At the r2SCAN+rVV10 level, CuScTe₂ in R3m (temperature: 300 K) shows a lattice thermal conductivity κL of an individual 100 nm crystallite along the a axis of 3.3 W/(m K), a lattice contribution to the thermal conductivity along b within one grain of size 100 nm of 3.3 W/(m K) and an intragranular κ_lat along the c axis (grain size 100 nm) of 2.0 W/(m K).